An O atom (bonded to 1 In and 2 Zn; 3.68 Å from the defect) at interstitial H (charge -1; as a hydroxyl; nearest metals Zn at 2.2 Å, Ga at 2.2 Å, Ga at 2.6 Å, Zn at 2.8 Å and In at 3.1 Å) in InGaZnO$_4$ (amorphous) was studied in LAK on r2SCAN geometries (remark: such values missed their lab check; a learned potential made the glass; metals trap two of the electrons, and in HSE06 such forms are almost never as stable as charge +1; includes a lasting rearrangement of the glass), where its oxygen-17 quadrupolar coupling C_Q equals 5.73 MHz.